Calculated properties

Q: What does HSE give for La_Si in orthorhombic Si2CN4 (silicon carbodiimide nitride) (Aea2, orthorhombic) (each chemical potential set to the energy per atom of the pure element) (remark: a hybrid suits this metal reservoir poorly; not checked against measurements)?
A: The formation energy ΔE_f with the Fermi level at the center of the bandgap is 0.46 eV, the stable charge state q at midgap E_F is -1 e, the formation energy E_f of the defect with charge +3 for a Fermi level at the top of the valence band is 1.18 eV, the formation energy E_f of the defect with charge +1 for a Fermi level at the top of the valence band is 1.86 eV, the formation energy E_f of the defect with charge 0 for a Fermi level at the top of the valence band is 2.22 eV and the formation energy E_f of the defect with charge -1 for a Fermi level at the top of the valence band is 3.35 eV.

Q: What does RPBE//rev-vdW-DF2 give for O2* → 2 O* on hfac-precovered Rh(211) (1.7 hfac nm⁻²) (1.78 nm² cell, hfac: hexafluoroacetylacetonate) (remark: the layer has a lower arrangement that the search missed; the search may have missed a lower arrangement of the layer; the clean surface's cell may differ in width)?
A: The ΔΔE_TS (covered − clean, each vs. gas phase) is 0.39 eV.

Q: What does RPBE give for O diffusion along the Σ3 (111)[1-10] symmetric tilt grain boundary in bcc Mo (remark: the same calculation in r2SCAN missed its lab check)?
A: The ΔE_seg (reference: most stable solute site in bulk Mo, negative = segregation favored) is -2.37 eV.

Q: What does r2SCAN with semicore states give for an O atom (bonded to 2 In and 2 Zn at 1.98 to 2.27 Å) in a-In-Zn-O (cation ratio In:Zn = 1:1) (quenched sample no. 5, free of defects) (remark: such values missed their lab check; a learned potential made the glass)?
A: The C_Q (e²qQ/h) of ¹⁷O is -2.01 MHz.

Task: estimate the spin-polarized r2SCAN+rVV10 on geometries relaxed without spin result for a polar Pca2_1 Hf0.5Zr0.5O2(001) slab between the Ti faces of two TiN(111) electrodes shorted together (8 cation planes thick, ordered alloy, rock-salt TiN strained to fit the film, abrupt single-domain model, polarization counted from cubic fluorite, polarized from bottom to top, with one added O atom in the top electrode, one per 79 Å², neutral cell) (remark: not checked against measurements; an electrode reconstructed; the defect may be spread over several sites; the film became distorted at an interface).
Answer: E_f of the added O vs. O2 at 0 K (uncorrected) -5.02 eV

Task: estimate the G0W0@ωB97X-D3(BJ)//ωB97X-D3(BJ) result for gaseous OsCl4 (name: osmium tetrachloride) (remark: not checked against measurements; a ground state's spin is unsure).
Answer: ionization energy of occupied level 13, counted from the highest, degenerate levels grouped 14.0 eV, ionization energy of occupied level 14, counted from the highest, degenerate levels grouped 14.9 eV, ionization energy of occupied level 15, counted from the highest, degenerate levels grouped 14.9 eV, ionization energy of occupied level 16, counted from the highest, degenerate levels grouped 15.0 eV, ionization energy of occupied level 17, counted from the highest, degenerate levels grouped 15.4 eV and ionization energy of occupied level 18, counted from the highest, degenerate levels grouped 15.6 eV

Task: estimate the DD-RSH-CAM result for P on O's site in HfZrO4 (Cmmm) (on the 4g site with 1 Hf + 2 Zr neighbours at a mean 2.10 Å) (remark: this method missed its lab check).
Answer: highest stable charge q 7 e

Task: estimate the rev-vdW-DF2 on r2SCAN+rVV10 geometries result for one He atom in a-Ta2O5 (at one cell's bottleneck, in a ring of 6 Ta and 6 O atoms, centred 1.73 Å from the nearest atom of the undisturbed glass, closest contact He to O 2.09 Å) (remark: not checked against measurements; a learned potential made the glass).
Answer: activation energy for permeation, from the gas phase to the top of the easiest path through the glass 0.90 eV and E_TS − E_min for diffusion (TS: highest point of the easiest path through the glass, min: lowest-energy site) 0.91 eV